Computed values

Q: What does DFT-r2SCAN give for W2RhB2 (Immm)?
A: The magnitude of the B quadrupole coupling constant is 0.442 MHz and the position of the highest-frequency peak in the boron NQR spectrum is 0.226 MHz.